DFT (r2SCAN) predicts that orthorhombic ScTaZnAs (Pmmn) has an average DOS within approximately ±0.2 eV of the Fermi level of 0.419 states/eV per atom.